Computed values

transition-state theory with Eckart tunneling on r²SCAN-D4//ωB97X-D3(BJ) predicts that gas-phase ligand exchange between TaCl₅ and SiH(CH₃)₃ to form TaHCl₄ and SiCl(CH₃)₃ (remark: not checked against measurements) has a log₁₀ of the rate coefficient in cm³ molecule⁻¹ s⁻¹ at 100 °C in the high-pressure limit of -22.3, a log₁₀ of the rate coefficient in cm³ molecule⁻¹ s⁻¹ at 200 °C in the high-pressure limit of -20.7, a log₁₀ of the rate coefficient in cm³ molecule⁻¹ s⁻¹ at 300 °C in the high-pressure limit of -19.6 and a log₁₀ of the rate coefficient in cm³ molecule⁻¹ s⁻¹ at 400 °C in the high-pressure limit of -18.9.
GGA-PBEsol predicts that a boron interstitial defect in zinc blende SiGe (space group F4̄3m) (ordered alloy, lowest-energy configuration along the migration path) (remark: a rival form or path lies close; not checked against measurements) has a charge-state +1 relaxation volume, Fermi level pinned to the valence band edge of 14.8 Å³ and a relaxation volume for q = +1, EF at the CBM of 11.7 Å³.
transition-state theory on rev-vdW-DF2//r²SCAN+rVV10 gives the reaction O-H* + HfCl4 → O-HfCl3* + HCl at a full inhibitor layer of butyltrihydroxysilane (bound by Si(nBu)(OH)3 + H* → SiC4H11O2* + H2O; 2.8 per nm²), less one molecule per cell, on amorphous SiO2 with 4.1 OH per nm² (1.45 nm² cell, gas at 10 Pa) (remark: not checked against measurements; one patch of a glass that a learned potential made; the slab has a lower form; the top may be a constrained point on the way into the layer; with estimated vibrations) an activation energy of the reaction from the adsorbed state, from the local Arrhenius slope at 250 °C of 0.55 eV, a common logarithm of the forward reaction rate coefficient (per second, from the adsorbed state) at 250 °C of 7.8, a log10 of the rate constant of the reverse reaction in s⁻¹ at 250 °C of 8.7 and a base-10 logarithm of the reactive sticking coefficient, 250 °C of 0.0.
one-shot HSE06 on r²SCAN+rVV10 orbitals and geometries gives a free-standing (100) film of 6 cation layers cut from polar orthorhombic (Pca21) Hf0.5Zr0.5O2 (polar axis c, Hf and Zr in alternate planes, at +1.5% biaxial strain, bare) (remark: not checked against measurements) a ΔE_bulk of the parent crystal at the same strain vs. the strain-free m-phase (P21/c) of 87.9 meV per cation.